Computed values

ScZr₃Rh₁₂ [P4/mmm], W(Zr) (site 2 of 2), 1 in 6 by r2SCAN+SOC => D(E) averaged from about 0.4 eV below to about 0.4 eV above EF 0.809 states/eV per atom
BaOsBiO₆ [P312] by PBEsol => D(E) averaged from about 0.4 eV below to about 0.4 eV above EF 0.405 states/eV per atom, spin polarization near the Fermi level 37.29 %, largest local spin magnetic moment μ_spin 0.513 Bohr magnetons